First-principles data

compound  space group  theory  result
Ag₃Sb₃O₆(PO₄)₂  P2₁/c  DFT-r2SCAN  elastic constant (C46) -12.7 GPa
Ti₂TaAuC  P4/mmm  DFT-r2SCAN  nearest neighbours (Ti–C) 2.08 Å; nearest neighbours (Ta–C) 2.13 Å; nearest neighbours (Ta–Au) 2.95 Å
KPt2S3  R-3m  DFT-r2SCAN  electron density of states mass 1.3 m_e; effective density of conduction states at 300 K 3.6e+19 per cm³; distance to the next conduction band 0.46 eV; hole mass 1.7 m_e; hole density of states mass 7.7 m_e; effective density of valence states at 300 K 5.3e+20 per cm³
FeRuIr4  Cmc21  DFT-r2SCAN  nearest neighbours (Fe–Ir) 2.64 Å; nearest neighbours (Ir–Ir) 2.66 Å; nearest neighbours (Ru–Ir) 2.66 Å
elpasolite-type K2LiFeF6  Fm-3m  r2SCAN+U  shear modulus 30.4 GPa; Young's modulus 77.1 GPa; Poisson ratio 0.27; density 3.32 g/cm³; hydrostatic bulk modulus 54.9 GPa; universal anisotropy index 0.49
MoCoZn  I4mm  DFT-r2SCAN  states at the Fermi level 0.38 per eV per atom
BaV₆O₁₁  Cmcm  DFT-HSE06  computed band gap 1.42 eV
GdIrCl₆  C2  r2SCAN+rVV10  energy above hull 57 meV/atom; cohesive energy 4.14 eV/atom; density 4.63 g/cm³; formation energy with spin-orbit coupling -1.678 eV/atom
CoNi₃Al₄  P4/mmm  DFT-r2SCAN  wavelength (dip in reflectance) 520 nm; reflectance (dip in reflectance) 34 %
Sr₂YbTaO₆  P2₁/c  DFT-r2SCAN  volume 13.8 Å³ per atom
FrRb₂Ag₃P₂  R3̄m  r2SCAN+rVV10  field gradient Vzz (Ag) -22.0 ×10²¹ V/m²; field gradient's asymmetry (Ag) 0.06; field gradient Vzz (P) 0.87 ×10²¹ V/m²; field gradient's asymmetry (P) 0.00
FePdTeO6  P42nm  r2SCAN+U shifted to the HSE06 gap  refractive index at long wavelengths 2.84; electronic permittivity 8.04; birefringence at long wavelengths 0.136; birefringence at 589 nm 1.428; onset of direct absorption at 1 per μm 1.41 eV; computed onset above band gap 0.09 eV
Sc₃PtAg₂  Cmmm  DFT-r2SCAN  permittivity at 633 nm (ε1) -4.2; permittivity at 633 nm (ε2) 7.2
Ca₄YS₅  I4/mmm  DFT-r2SCAN  interband ε2 (0.5 eV) 0.02; interband ε2 (0.75 eV) 9.0; interband ε2 (1 eV) 5.5; interband ε2 (1.25 eV) 1.8; interband ε2 (1.5 eV) 1.0; interband ε2 (2 eV) 0.35
LaFeNiSi₂  I4̄m2  DFT-r2SCAN  mean spins with what they induce (Fe) 2.4 μB
IrHCl₆  C2/m  r2SCAN+rVV10  resistivity times mean free path along worst axis 274 ×10⁻¹⁶ Ω m²
PbIn₄S₇  Pmn2₁  r2SCAN+rVV10  energy above hull 76 meV/atom; cohesive energy 3.63 eV/atom; density 4.55 g/cm³; formation energy with spin-orbit coupling -0.676 eV/atom
HgNb₂O₆  C2/m  DFT-r2SCAN  electron mass (at 14° from [10−1]) 0.51 m_e; electron mass (along b) 1.6 m_e; electron mass (at 10° from [101]) 1.9 m_e
TlWBr₆  C2/c  r2SCAN+U+rVV10  mean spins with what they induce (W) 1 μB
Sc₂GaAl₂  P4/mbm  DFT-r2SCAN  permittivity at 633 nm (ε1) -0.80; permittivity at 633 nm (ε2) 24
La₅Ga₂Sn  I4/mcm  DFT-r2SCAN  magnetic moment 0.05 μB per atom
Ca₂Rh₄CuSb₃  P4̄m2  DFT-r2SCAN  formation energy -0.67 eV per atom
VCr3  Immm  DFT-r2SCAN  field gradient Vzz (V) -0.54 ×10²¹ V/m²; field gradient's asymmetry (V) 0.35; quadrupole coupling size (V) 0.685 MHz; highest NQR line (V) 0.145 MHz
Zn₂NF  Pna2₁  DFT-r2SCAN  mean Bader charge (Zn) 1.15 e; mean Bader charge (N) -1.48 e; mean Bader charge (F) -0.81 e